Computed values

compound & system & theory & remark & ¹⁷O quadrupolar coupling constant C_Q [MHz] & ηQ \\
\hline
amorphous InGaZnO4 & O atom (bonded to 1 In and 3 Zn; 3.82 Å from the defect) at interstitial H (charge -1; as H on metal; nearest metals Zn at 1.6 Å, Zn at 1.7 Å, Zn at 3.0 Å, Ga at 3.1 Å and Zn at 3.2 Å) & r2SCAN & such values missed their lab check; a learned potential made the glass; usually not the lowest form at this charge & 3.76 & 0.85 \\